DFT results

DFT-PBEsol predicts that Na1 Nb1 O3 in R3m, No. 160 (under +4.5% shear between [1-100] and [11-20]) has a strain energy of 4.840 meV/atom and a shearing stress of 2.770 GPa.
optB86b-vdW predicts that Al1 Au1 Ga1 in F-43m, No. 216 has a calculated bandgap of 0.00 eV.
PET-MAD-S 1.6 (machine-learned potential) predicts that Hf1 N3 Ti1 Zr1 in P3m1, No. 156 (-2.4% (0001) biaxial strain) has a strain energy of 15.28 meV/atom and an avg. in-plane stress (+ = tension) of -9.335 GPa.
In experiments on unstrained SiC (3C, F-43m), the band gap is 2.2 eV (bulk). GFN1-xTB (tight binding) gives β-SiC (uniaxial [110] strain of +0.75%) a calculated bandgap of 1.89 eV.